{"formula": "Mo4Al3Pt", "sg": "Cmm2", "xc": "r2SCAN+SOC", "formation energy from the elements [eV per atom]": -0.24}
{"formula": "TaSi2C3", "sg": "P3m1, no. 156", "xc": "SCAN", "remark": "doubtful: it includes the strain energy of another functional's geometry", "formation energy from the elements [eV per atom]": -0.05}
{"formula": "NiPTe", "sg": "P3m1", "xc": "RPA@r2SCAN", "formation energy from the elements [eV per atom]": -0.06}
{"formula": "NbW3VC5", "sg": "P3m1, no. 156", "xc": "DFT-HSE06", "remark": "doubtful: it includes the strain energy of another functional's geometry", "formation energy from the elements [eV per atom]": -0.18}
{"formula": "Al6PAs5", "sg": "C222", "xc": "DFT (LDA)", "formation energy from the elements [eV per atom]": -0.49}
{"formula": "ScRuNiAl", "sg": "F-43m, no. 216", "xc": "GAM", "formation energy from the elements [eV per atom]": -0.56}
{"formula": "PbGe3", "sg": "I-42d", "xc": "PET-OMAD-S (machine-learned potential)", "formation energy from the elements [eV per atom]": 0.15}
{"formula": "Hf4N2AsSb", "sg": "P-6m2", "xc": "DFT (LDA)", "formation energy from the elements [eV per atom]": -1.40}